MnAl5 in P21/m, Pb substituting for Al (site 4 of 4), 1 in 30 by r2SCAN+SOC → density of states within about 0.4 eV of the Fermi level 0.452 states/eV per atom
Ti<sub>4</sub>FeZn in P4/mmm, neutral Fe vacancy (V<sub>Fe</sub>), 24-atom supercell by DFT (r2SCAN) → density of states within about 0.4 eV of the Fermi level 0.791 states/eV per atom
HfZr3Sb2As2 in P3m1, neutral Zr vacancy (site 3 of 3), 32-atom cell by BEEF-vdW → density of states within about 0.4 eV of the Fermi level 0.456 states/eV per atom
V<sub>12</sub>GeAs<sub>3</sub> in Fm-3 by rMS-RPBEl → density of states within about 0.4 eV of the Fermi level 0.912 states/eV per atom
Hf2MoGa5 in I4/mmm, neutral Mo vacancy, 32-atom cell by DFT (PBEsol) → density of states within about 0.4 eV of the Fermi level 0.453 states/eV per atom
Magnéli phase Ti<sub>6</sub>O<sub>11</sub>, Bi substitutional on Ti (Bi<sub>Ti</sub>) (site 5 of 6), 1 in every 12 substituted by BEEF-vdW → density of states within about 0.4 eV of the Fermi level 0.452 states/eV per atom, spin polarisation near the Fermi level 37.14 %, net spin moment of the cell 2.942 μB, largest spin moment on one atom 0.541 μB
Mo<sub>6</sub>CoPt in P4/mmm by BEEF-vdW → density of states within about 0.4 eV of the Fermi level 1.047 states/eV per atom
HfMoN<sub>2</sub> in P-6m2 by optB88-vdW → density of states within about 0.4 eV of the Fermi level 0.445 states/eV per atom
PdAu<sub>2</sub>In in I-4m2 by r2SCAN-L → density of states within about 0.4 eV of the Fermi level 0.344 states/eV per atom
TiMo<sub>3</sub>S<sub>7</sub>Se in Pm, neutral Mo vacancy (V<sub>Mo</sub>) (next to 4 S and 2 Se), 24-atom supercell by GFN1-xTB (tight binding) (remark: doubtful: it relaxed to a cell whose proportions differ from the given one's by over 8%) → density of states within about 0.4 eV of the Fermi level 0.592 states/eV per atom
FeNi<sub>7</sub> in I4/mmm by DFT (PBEsol) → density of states within about 0.4 eV of the Fermi level 1.160 states/eV per atom, spin polarisation near the Fermi level -58.21 %, largest spin moment on one atom 2.804 μB
Ir<sub>6</sub>CoGa<sub>5</sub> in Immm by DFT (r2SCAN) → density of states within about 0.4 eV of the Fermi level 0.206 states/eV per atom, spin polarisation near the Fermi level 0.87 %, largest spin moment on one atom 2.029 μB
CsCl-type ruthenium monosilicide in Pm-3m, Pb substitutional on Si (Pb<sub>Si</sub>), 1 in every 16 substituted by mBEEF → density of states within about 0.4 eV of the Fermi level 0.160 states/eV per atom
NiAuCu2Zn4 in R-3m, neutral Zn vacancy (next to 3 Au, 4 Cu, 1 Ni and 6 Zn), 32-atom cell by hybrid DFT (HSE06) → density of states within about 0.4 eV of the Fermi level 0.244 states/eV per atom
Y<sub>2</sub>PdAg in P4/mmm by WC → density of states within about 0.4 eV of the Fermi level 0.742 states/eV per atom
Ba<sub>3</sub>Fe<sub>2</sub>SnO<sub>9</sub> in P4/mmm by DFT (LDA) → density of states within about 0.4 eV of the Fermi level 0.226 states/eV per atom, spin polarisation near the Fermi level -18.20 %, largest spin moment on one atom 3.003 μB
LaNi<sub>4</sub>Au in P-6m2, neutral La vacancy (V<sub>La</sub>), 36-atom supercell by DFT (PBEsol) (remark: doubtful: the average over energy may be far from the value at the Fermi level itself, and can even change the other way) → density of states within about 0.4 eV of the Fermi level 1.127 states/eV per atom
Sr3Pd4Bi2Sb2 in P-3m1, Sn substituting for Sb, 16.7% Sn by r2SCAN+D3(BJ)-ATM → density of states within about 0.4 eV of the Fermi level 0.377 states/eV per atom
Co<sub>3</sub>Si<sub>3</sub>Ge in Cm by DFT (LDA) → density of states within about 0.4 eV of the Fermi level 0.766 states/eV per atom
Pd8Bi3P in Cm by DFT (r2SCAN) → density of states within about 0.4 eV of the Fermi level 0.369 states/eV per atom
Ca<sub>3</sub>PdZn<sub>8</sub> in C2/m by r2SCAN+SOC → density of states within about 0.4 eV of the Fermi level 0.396 states/eV per atom
Y<sub>4</sub>Cu<sub>2</sub>ZnGa in R-3m, Pb substitutional on Ga (Pb<sub>Ga</sub>), 1 in every 4 substituted by DFT (PBEsol) → density of states within about 0.4 eV of the Fermi level 0.847 states/eV per atom
Zr<sub>5</sub>Sb<sub>3</sub> in P6<sub>3</sub>/mcm, neutral antisite Sb on the Zr sublattice (Sb<sub>Zr</sub>) (8-fold site), 48-atom supercell by hybrid DFT (HSE06) → density of states within about 0.4 eV of the Fermi level 0.653 states/eV per atom
Hf2CrIn in P4/mmm, neutral O interstitial, 32-atom cell by SCAN → density of states within about 0.4 eV of the Fermi level 0.611 states/eV per atom
Sr<sub>8</sub>Sb<sub>5</sub>Te in I-4, Ge substitutional on Sb (Ge<sub>Sb</sub>) (site 1 of 2), 1 in every 10 substituted by DFT (PBEsol) → density of states within about 0.4 eV of the Fermi level 0.507 states/eV per atom
Sn<sub>4</sub>BiTe<sub>5</sub> in R-3m, neutral Te vacancy (V<sub>Te</sub>) (site 1 of 3), 30-atom supercell by mBEEF → density of states within about 0.4 eV of the Fermi level 0.284 states/eV per atom
Y8FeSb3Te3Se in R-3m by DFT (PBEsol) → density of states within about 0.4 eV of the Fermi level 0.560 states/eV per atom, energy of mixing from Y8FeSb3Te4 and Y8FeSb3Se4 in the R-3m structure 42.45 meV/atom
Nb<sub>5</sub>Pt<sub>4</sub>Cu in P4/mmm by r2SCAN+SOC → density of states within about 0.4 eV of the Fermi level 0.688 states/eV per atom
Sr<sub>3</sub>Ag<sub>11</sub> in C2/m by rMS-RPBEl → density of states within about 0.4 eV of the Fermi level 0.334 states/eV per atom
CaY<sub>2</sub>Cu in P4/mmm, Au substitutional on Cu (Au<sub>Cu</sub>), 1 in every 8 substituted by r2SCAN+SOC → density of states within about 0.4 eV of the Fermi level 1.020 states/eV per atom
Ca8Bi5S in I-4, Pb substituting for Bi (site 1 of 2), 1 in 10 by optB88-vdW → density of states within about 0.4 eV of the Fermi level 0.372 states/eV per atom
MgCuIn<sub>4</sub> in I4/mcm, neutral antisite Cu on the In sublattice (Cu<sub>In</sub>), 24-atom supercell by DFT (r2SCAN) → density of states within about 0.4 eV of the Fermi level 0.330 states/eV per atom